Simulation summary

Compound	Symmetry	Case	Theory	Remark	Result
triclinic Cu2GeS3TeZn	P1, no. 1	at p = 4 GPa	HSE	-	a 6.616 Å; lattice parameter b 6.662 Å; unit cell dimension c 7.625 Å; crystal density 5.145 g/cc; mean NN distance 2.290 Å; minimum first-shell distance around Cu 2.225 Å
trigonal C2Ga2TiZr3	P3m1, no. 156	-	PBEsol+DMFT	-	maximum dynamically screened moment of a d shell in the paramagnetic state 0.081 μB; instantaneous d-shell moment (maximum over sites) 1.538 μB; QP mass enhancement 1.031
AlSe2	P-3m1	-	HSE06+D3(BJ)	-	calculated bandgap energy 0.00 eV
Ba2Pt2Pd2As3	I-4m2	-	r2SCAN+D3(BJ)-ATM	-	average volume per atom 21.9 Å^3/atom
TiIrCo4	F-43m	+2.4% uniaxial strain along [001], other dimensions held	GGA-PBEsol	-	magnetization M 1.00 μ_B/atom
tetragonal Br2Ca3ClP	P4/mmm, no. 123	-	SevenNet-0+D3(BJ) (machine-learned potential)	-	G_VRH 22.13 GPa; VRH-averaged elastic modulus E 57.28 GPa; single-crystal elastic constant C11 105.0 GPa; single-crystal elastic constant C12 18.81 GPa; single-crystal elastic constant C13 17.88 GPa; single-crystal elastic constant C33 98.42 GPa
trigonal AlIn2N2Sb	P-3m1, no. 164	-	optB88-vdW	-	average volume per atom 16.5 Å^3/atom
tetragonal CdMoZr2	P4/mmm, no. 123	-	MS-B86bl	-	average volume per atom 20.2 Å^3/atom
rhombohedral AlIn6Sb7	R3m, no. 160	under uniaxial strain of -2% in the [0001] direction	GGA-PBEsol	-	E(ε) − E(0) 2.967 meV/atom; stress along the uniaxial loading direction (positive for tension) -1.385 GPa
hexagonal Au2Lu	P6/mmm, no. 191	under uniaxial strain of +2.4% in the [0001] direction	r²SCAN	-	lowest optical-branch frequency at the BZ center (negative for an imaginary mode) 45.73 cm-1
triclinic C12H8N2Te4	P-1, no. 2	at p = 1 GPa	MS1	-	DOS near EF (about ±0.4 eV) 0.079 states/eV per atom
tetragonal Sb4SiSnZn2	I-4, no. 82	-	r²SCAN	-	harmonic mean of the directional hole effective masses 0.084 m_0
Nb4Ti4Ru4Al3Ga	P-43m	-	revTPSS	-	DOS near EF (about ±0.4 eV) 0.914 states/eV per atom; spin polarization around the Fermi energy 42.16 %; max. atomic spin moment ms 1.030 μB
Hf2Se3	R-3	-	PET-MAD-S 1.6 (machine-learned potential)	-	G_VRH 49.44 GPa; VRH-averaged elastic modulus E 121.5 GPa; single-crystal elastic constant C11 129.1 GPa; single-crystal elastic constant C12 32.73 GPa; single-crystal elastic constant C13 54.38 GPa; single-crystal elastic constant C33 132.3 GPa
monoclinic Co3Fe5Ni6	Cm, no. 8	-	PET-OMat-S (machine-learned potential)	-	lowest optical-branch frequency at the BZ center (negative for an imaginary mode) 69.55 cm-1
orthorhombic KNaNb2O6	Pmm2, no. 25	-	GGA-PBEsol	doubtful	harmonic mean of the directional hole effective masses 1.579 m_0